Simulation summary

r2SCAN predicts that trigonal KBaAl2Si2 in P-3m1, no. 164 has a bulk modulus B of 41 GPa.
r2SCAN gives tetragonal HfFe2P2 in I4/mmm, no. 139 a bulk modulus B of 232 GPa.
r2SCAN gives Rb2LiLaH6 in Fm-3m (no spin) a bulk modulus B of 18 GPa.
r2SCAN+rVV10 predicts that trigonal NeTl2Ca3O4 in P-3m1, no. 164 has a bulk modulus B of 32 GPa.
r2SCAN predicts that hexagonal GdRu6P4 in P-6m2, no. 187 has a bulk modulus B of 247 GPa.
r2SCAN predicts that tetragonal MgSiO3 in I4_1/a, no. 88 has a bulk modulus B of 164 GPa. Experiment gives it a bulk modulus of 161 GPa (garnet, 300 K).
r2SCAN gives tetragonal CmCuPO in P4/nmm, no. 129 a bulk modulus B of 93 GPa.
r2SCAN+rVV10 predicts that rhombohedral ordered Rb0.75K1.25Be2O3 in R3, no. 146 has a bulk modulus B of 62 GPa.